Computed values

crystal  space group  functional  remark  formation energy from the elements [eV/atom]
Pt2S3Te  C2/m  PET-OMAD-S (machine-learned potential)  doubtful: it includes the strain energy of another functional's geometry  -0.38
Au₉MnTi₂  P4/mmm, #123  PET-OMat-S (machine-learned potential)  -  -0.12
F₆TaTl  R-3, #148  LDA  doubtful: it includes the strain energy of another functional's geometry  -3.14
Ag₂Cu₂GaInSc₂  P-4m2, #115  GGA-PBEsol  -  -0.33